Simulation summary

We ran r2SCAN on Ca12SnSi3O4 (Im-3m) (remark: doubtful: the cell and its end members may not have kept one structure) and found that its Ca$_{3}$SnO–Ca$_{3}$SiO mixing energy (Pm-3m endmembers as reference) is 2.640 meV per atom.
We ran PBE0 on cubic Ca$_{12}$Sn$_{3}$SiO$_{4}$ (Im-3m) (remark: doubtful: it includes the strain energy of another functional's geometry) and found that its Ca$_{3}$SnO–Ca$_{3}$SiO mixing energy (Pm-3m endmembers as reference) is 3.004 meV per atom.